We ran DFT (r2SCAN) on AuPdRa2 (space group P21/m) and found that its formation energy is -0.60 eV per atom. When TiN is calculated with DFT (r2SCAN), the magnetic moment is 0.00 μB per atom. We ran DFT (r2SCAN) on WVSi4 (space group F222) and found that its formation energy is -0.31 eV per atom. We ran DFT (PBE) on SrRu2Si2 (space group I4/mmm) and found that its magnetic moment is 0.00 μB per atom. When LiKSiF6 (space group F-43m) is calculated with an estimate of Eu²⁺'s light (r2SCAN+U ΔSCF and a learned potential's force constants, scaled to measurement), the estimated energy of Eu²⁺'s 5d-4f emission is 3.87 eV. When RhNiNd2C4 (space group Pmm2) is calculated with DFT (r2SCAN), the density is 7.49 g/cm³, the energy above competing phases is -10 meV/atom and the states at Fermi level is 0.25 per eV per atom. When the silicon dimer terminated by H2N– (left) and –H (right) at a strain of −1% is calculated with VASP (PBE, initial state), the N 1s shift is 0.06 eV, the Si 2p shift of the left atom is 0.38 eV and the Si 2p shift of the right atom is 0.03 eV. When the H3C–Si(NH)–O–Si–CN dimer on a surface strained by +1.5% is calculated with DFT (PBE), the strain and crowding energy is 0.93 eV per dimer and the ionisation energy is 5.64 eV. When the Au2Ru3Hf4Na (001) surface (space group P4/mmm) is calculated with DFT (r2SCAN), the work function is 1.56 eV. When TaWSi4 (space group P6222) (compare: mixture) is calculated with DFT (LDA), the theoretical band gap in LDA is 0.00 eV. We ran r2SCAN+rVV10 on ZrBaN2 (space group P4/nmm) and found that its formation energy is -1.60 eV per atom. When Cd2OCl2 (space group P-3m1) is calculated with evGW0 from PBE, the least direct gap by evGW0 is 2.94 eV. When Ba2NaH5 (space group Cccm) is calculated with hybrid DFT (HSE06), the theoretical band gap is 3.94 eV. We ran RPBE on the Pd2IrHf (111) surface (space group P4/mmm) and found that its adsorption energy of C by RPBE is 1.88 eV. When AlGa2Ni3 (space group Cmcm) is calculated with DFT (r2SCAN), the formation energy is -0.47 eV per atom. We ran r2SCAN+rVV10 on SnIn3Br5 (space group P21/m) and found that its density is 4.96 g/cm³, its energy above competing phases is 31 meV/atom and its cohesive energy is 2.84 eV/atom. When the (211) surface of RaHfS3 (space group Pm-3m) is calculated with r2SCAN+rVV10, the ionization energy is 6.18 eV. When Na3BO3 (space group P63/m) is calculated with r2SCAN+U ΔSCF, scaled to measurement, the energy of Eu²⁺'s lowest 4f-5d absorption is 1.45 eV and the energy of Eu²⁺'s 5d-4f emission is 0.75 eV. We ran DFT (r2SCAN) on Al3BO6 (space group Cm) and found that its density is 2.97 g/cm³, its energy above competing phases is 21 meV/atom and its cohesive energy is 6.52 eV/atom. When ordered Na0.5Li0.5F (space group R-3m) is calculated with TASK, the theoretical excess of the least direct gap over the band gap in TASK is 0.00 eV. We ran DFT (r2SCAN) on L21 InCu2Lu and found that its density is 10.12 g/cm³, its energy above competing phases is 39 meV/atom, its cohesive energy is 3.98 eV/atom and its states at Fermi level is 0.33 per eV per atom. When Al2Ti (space group I41/amd) is calculated with DFT (r2SCAN), the theoretical band gap is 0.00 eV. When 10^17.4 cm⁻³ Al-doped 4H-SiC from growth at 1200 °C and anion share 1 is calculated with HSE06 defect energies in mass action (remark: an upper limit), the log10 of the compensating charge per cm³ is 12. We ran HSE06, with the vacuum from r2SCAN+rVV10 on the FeSi4P4 (101) surface (space group P1) and found that its ionisation energy by HSE06 is 5.91 eV and its electron affinity by HSE06 is 4.06 eV.